crystal; symmetry; system; functional; remark; isotropic ¹¹⁵In hyperfine coupling a [MHz]; axial ¹¹⁵In hyperfine coupling b (A∥ = a + 2b) [MHz]
bixbyite In2O3; Ia-3; Al on In's site next to N on O's site, charge +2, spin 1/2, on the In site with 6 O at a mean 2.19 Å, about C1 symmetry, nucleus: In with 5 O at 2.10 to 2.17 Å, 3.04 Å from the atom with the most spin; HSE; the isotropic part lacks core polarization; -20.9; 4.09